Compound & Space group & System & Method & Remark & Theoretical band-gap energy [eV] & experimental value \\
\hline
CuBiO2 & No. 61 & - & r2SCAN+U & - & 1.93 & - \\
PdBeO3 & No. 167 & - & DFT-HSE06 & - & 1.64 & - \\
SnLiS & No. 12 & - & DFT-r2SCAN & - & 0.57 & - \\
BeB2ON2 & No. 36 & - & evGW0 & - & 8.88 & - \\
Hg5MgS6 & No. 5 & - & DFT-HSE06 & - & 2.66 & - \\
CuNd2SbSe5 & No. 62 & - & DFT-HSE06 & 4f levels left out & 1.01 & - \\
(ClF2)(BF4) & Amm2 & - & DFT-HSE06 & - & 5.24 & - \\
GaAlH4S2BrCl5 & P1 & - & DFT-HSE06 & - & 5.30 & - \\
LiPtSbS2 & Pca21 & - & DFT-HSE06 & - & 1.00 & - \\
tetragonal bismuth oxyiodide & - & - & r2SCAN+rVV10 & - & 1.90 & band gap 1.89 eV (298 K, indirect, optical absorption) \\
Fe2CoP6 & P-1 & - & DFT-HSE06 & - & 1.35 & - \\
Ga2Be3Fe6Si5 & No. 123 & - & DFT-PBEsol & - & 0.00 & - \\
BeCN2 & I-42d & - & r2SCANh & - & 5.70 & - \\
Co4Si3O12 & No. 122 & - & DFT-HSE06 & - & 3.87 & - \\
HfSi2O6 & C2/c & - & DFT-HSE06 & - & 7.44 & - \\
CaTa2O6 (calcium metatantalate) & No. 136 & - & DD-r2SCANH with spin-orbit coupling & - & 4.92 & CaTa2O6 (phase not stated): band gap 4.0 eV \\
In2SiCl6 & Fm-3m & start: r²SCAN & GW (G₀W₀@r2SCAN) & - & 4.20 & - \\
Ag4Ba4Li2K2Po3Te9 & No. 44 & - & r2SCAN+rVV10 & - & 0.32 & - \\
Ag2Ge2Sb2Se5S & Pc & - & DFT-r2SCAN & - & 0.94 & - \\
Cs9Pt3In5 & P-6m2 & - & DFT-r2SCAN & - & 0.00 & - \\
V2Ti5O13 & No. 2 & - & r2SCAN+U & - & 0.85 & - \\
ScLaGe & No. 129 & - & DFT-r2SCAN & - & 0.00 & - \\
Hg5CuCsAs4Te4Se8 & No. 82 & - & r2SCAN+rVV10 & - & 1.21 & - \\
BiPb2In8 & No. 12 & - & DFT-r2SCAN & - & 0.00 & - \\